## CsRbGeO₂Se (C2/m)
r2SCAN+rVV10 shifted to the HSE06 gap results
direct absorption edge (α = 1 μm⁻¹): 4.06 eV
calculated absorption onset energy minus bandgap: 0.22 eV
direct absorption edge (α = 10 μm⁻¹): 5.25 eV
linear absorption coefficient (direct transitions, 589 nm): 0.00 per μm
ideal solar cell efficiency for a 0.5 μm thick absorber with direct absorption only: 0.1 %

## TlAm₂F₈ (C2/m)
DFT-r2SCAN results
average volume per atom: 15.7 Å^3/atom

## La₂NiAu₃ (Pmm2)
DFT-r2SCAN results
average volume per atom: 23.3 Å^3/atom

## Y₂MgSb₄ (P4̄m2)
r2SCAN+rVV10 results
interband ε2 averaged over 800–2500 nm: 12

## cadmium sulfite (R3̄)
DFT-r2SCAN results
r2SCAN gap without SOC: 3.68 eV

## Hf₂C (R3̄m)
DFT-r2SCAN results
interband ε2 at 0.5 eV: 25
interband ε2 at 0.75 eV: 27
interband ε2 at 1 eV: 23
interband ε2 at 1.25 eV: 22
interband ε2 at 1.5 eV: 18
interband ε2 at 2 eV: 16

## Tb(SO₄)(OH) (P2₁/c)
DFT-r2SCAN results
number of 5d electrons per terbium atom in filled states: 1.1
centre of gravity of the occupied Tb 5d states with respect to the top of the valence band: -3.62 eV
number of 1s electrons per hydrogen atom in filled states: 0.3
centre of gravity of the occupied H 1s states with respect to the top of the valence band: -5.10 eV
number of 3p electrons per sulfur atom in filled states: 1.2
centre of gravity of the occupied S 3p states with respect to the top of the valence band: -6.20 eV

## Sr2CaPt9 (R-3m)
DFT-r2SCAN results
ΔHf: -0.77 eV per atom

## Ba₂Cu₆P₅ (I4/mmm)
DFT-r2SCAN results
plasma energy ħω_p: 4.12 eV
root mean square (RMS) electron velocity on the Fermi surface: 5.14 ×10⁵ m/s
resistivity–mean free path product (ρλ): 15.6 ×10⁻¹⁶ Ω m²
min. plasma freq.: 2.20 eV
maximum plasma frequency: 4.80 eV
figure of merit ρλ along the optimal transport axis: 11.7 ×10⁻¹⁶ Ω m²

## CrTa₂O₅N (P2₁)
r2SCAN+U shifted to the HSE06 gap results
direct absorption edge (α = 1 μm⁻¹): 3.29 eV
calculated absorption onset energy minus bandgap: 0.42 eV
direct absorption edge (α = 10 μm⁻¹): 3.69 eV
linear absorption coefficient (direct transitions, 589 nm): 0.00 per μm
ideal solar cell efficiency for a 0.5 μm thick absorber with direct absorption only: 2.4 %

## Y₃MnB₇ (Cmcm)
DFT-r2SCAN results
Fermi-level density of states: 0.20 per eV per atom

## Ca₆MgNi (R3̄m)
DFT-r2SCAN results
interband ε2 at 3 eV: 2.3
interband ε2 at 5 eV: 2.4

## (NH₄)₂Fe₃(P₂O₇)₂·2H₂O (P2₁/c)
r2SCAN+U+rVV10 results
principal component of the electric field gradient at the nitrogen site: 1.52 ×10²¹ V/m²
electric field gradient asymmetry η at the nitrogen nucleus: 0.89
absolute value of the nuclear quadrupole coupling constant of nitrogen: 0.749 MHz
highest N NQR frequency: 0.729 MHz

## Ba5Ga2Bi5 (C2/m)
r2SCAN+rVV10 results
occupied Bi 6s band center relative to the Fermi level: -10.40 eV
number of 6p electrons per bismuth atom in filled states: 4.2
occupied Bi 6p band center relative to the Fermi level: -1.75 eV

## Na₂BaOsO₅ (Immm)
DFT-HSE06 results
calculated VBM–CBM gap: 1.25 eV

## HoNiBi (F-43m)
DFT-r2SCAN results
ΔE(VB1–VB2): 0.00 eV